Simulation summary

Q: What does DFT (r2SCAN) give for C1 Dy2 F2 [P-3m1] (remark: 4f levels left out)?
A: The calculated direct gap E_g^dir is 1.51 eV.

Task: estimate the r2SCAN+rVV10 result for Te2 Tl2 Zn1 [Ibam].
Answer: net spin moment 0.00 μ_B/atom

Q: What does DFT (r2SCAN) give for Lu1 O4 Pa1 [P4/mmm]?
A: The ρ is 10.38 g/cm3, the formation energy ΔE_cp relative to the most competing phases is -126 meV per atom and the E_coh is 7.66 eV atom⁻¹.

Q: What does DFT (r2SCAN) give for the (111) surface of TaZnGa2 [P4/mmm]?
A: The specific surface energy is 0.61 J m⁻².

Q: What does DFT (r2SCAN) give for Re1 W2 [C2/m]?
A: The bulk modulus is 336 GPa.

Q: What does DFT (r2SCAN) give for N9 Nb2 Zr7 [Fm-3m] (non-spin-polarized)?
A: The ρ is 7.46 g/cm3, the E_coh is 7.08 eV atom⁻¹ and the D(E_F) is 0.371 per eV per atom.

Q: What does DFT (r2SCAN) give for the (211) facet of Al1 Fe4 Sb1 Ti2 [P4/mmm] (non-spin-polarized)?
A: The specific surface energy is 2.91 J m⁻².

Q: What does DFT (r2SCAN) give for YFe2Ga2B [P4/mmm]?
A: The calculated E_gap is 0.00 eV.

Task: estimate the DFT (r2SCAN) result for Mg3Be8Al6Ge2N16 [C2/m].
Answer: average volume per atom 9.1 Å³/atom

Task: estimate the DFT (r2SCAN) result for the (201) facet of O4 Sn1 W1 [P2_1/c].
Answer: specific surface energy 0.25 J m⁻²

Q: What does hybrid DFT (HSE06) give for Hf2 O5 Se1 Zr1 [P2_1/c]?
A: The calculated E_gap is 2.51 eV.

Task: estimate the DFT (r2SCAN) result for the (111) facet of Mo6 N7 [Fm-3m].
Answer: specific surface energy 1.37 J m⁻²

Q: What does DFT-LDA give for B2 Mo2 Ta1 [P4/mbm]?
A: The shear modulus of elasticity is 186 GPa and the E-modulus is 467 GPa.

Task: estimate the r2SCAN+rVV10 result for Mn2 Si1 Ta1 [Fm-3m].
Answer: shear modulus of elasticity 132 GPa and E-modulus 340 GPa

Q: What does DFT (r2SCAN) give for Na3GaO3 [C2/m]?
A: The average volume per atom is 13.4 Å³/atom.

Task: estimate the r2SCAN+D4 result for Pt2GaGeSe8 [P2/m].
Answer: bulk modulus 52 GPa